First-principles data

Crystal; Symmetry; System; Method; Remark; Result
(0 1 0)-oriented Pb3TeO4I2 surface; Amm2; 11.4 Å film; LDA; -; E_vac − E_CBM 4.60 eV
Sr3Mg3Sn2O; P1; -; SevenNet-l3i5 (machine-learned potential); -; "v_t (polycrystal) 1.859 km s⁻¹; Debye temperature derived from elastic moduli 205.1 K"
La2Pd4InAl3; C222; neutral Al-on-La antisite, 30-atom cell, from the pure elements; r2SCAN; doubtful; defect formation energy 2.89 eV
Au3Ag6In2; -; thin film exposing the (001) face, about 10 Å thick (on the ordered crystal's own axes); LDA; -; calculated band gap 0.00 eV
(1 1 0)-oriented Ta5Mn4Fe surface; P4/mmm; 6.4 Å film; HISS; doubtful: the cells may be in different spin or electronic states, so their differences needn't come from the stated change; "DOS near E_F (about ±0.2 eV) 0.441 states/eV per atom; spin polarization P close to the Fermi level -22.63 %"
Nb3Se2; I4/mmm; 2D sheet, 1 layer; r2SCAN; doubtful: it includes the strain energy of another functional's geometry; E_f -0.70 eV per atom
TlAuI6; C2/m; (100) surface, 21.6 Å film; PBEsol; -; specific surface energy 0.18 J/m²
TiCoAl4; Amm2; neutral C interstitial defect (C_i), 36-atom cell; HISS; -; DOS near E_F (about ±0.4 eV) 0.326 states/eV per atom
TaW5Mo4; P4/mmm; -; EAM (force field); -; atomic volume 16.1 Å^3/atom
BaAsF; Cmcm; (001) surface, 6.5 Å film; HISS+SOC; -; calculated direct band gap 0.760 eV
Hf2VTe6; C2/m; 2D sheet, 1 layer; PBEsol+DMFT; -; "long-time d-shell moment in the paramagnet (maximum over sites) 1.894 μ_B; max. instantaneous d moment 2.447 μ_B; quasiparticle mass renormalization 2.806"
RbLiH2Br2Cl2; C2; -; revM06; -; atomic volume 25.3 Å^3/atom